Sc₂FeCuC [P4/mmm] | r2SCAN meta-GGA | absorption of a small sphere in water (400 to 700 nm): 17 μm²/μm³ | absorption of a small sphere in water (700 to 1350 nm): 8.6 μm²/μm³
Rh₅Zn₆ [Immm] | r2SCAN meta-GGA | absorption of a small sphere in water (400 to 700 nm): 21 μm²/μm³ | absorption of a small sphere in water (700 to 1350 nm): 5.6 μm²/μm³
ScRhSi₂ [Pnma] | r2SCAN meta-GGA | absorption of a small sphere in water (400 to 700 nm): 9.2 μm²/μm³ | absorption of a small sphere in water (700 to 1350 nm): 3.7 μm²/μm³
Y₂Cu₂Ga [Immm] | r2SCAN meta-GGA | absorption of a small sphere in water (400 to 700 nm): 27 μm²/μm³ | absorption of a small sphere in water (700 to 1350 nm): 4.6 μm²/μm³
La₂Au₃Zn₄Sn [P4̄m2] | r2SCAN meta-GGA | absorption of a small sphere in water (400 to 700 nm): 20 μm²/μm³ | absorption of a small sphere in water (700 to 1350 nm): 5.3 μm²/μm³
ZrPdZn [P6̄2m] | r2SCAN meta-GGA | absorption of a small sphere in water (400 to 700 nm): 15 μm²/μm³ | absorption of a small sphere in water (700 to 1350 nm): 5.6 μm²/μm³
NdTe₂ [P4/nmm] | r2SCAN+rVV10 | absorption of a small sphere in water (400 to 700 nm): 11 μm²/μm³ | absorption of a small sphere in water (700 to 1350 nm): 12 μm²/μm³
LaPt2CuGa2 [Cmmm] | r2SCAN meta-GGA | absorption of a small sphere in water (400 to 700 nm): 23 μm²/μm³ | absorption of a small sphere in water (700 to 1350 nm): 6.0 μm²/μm³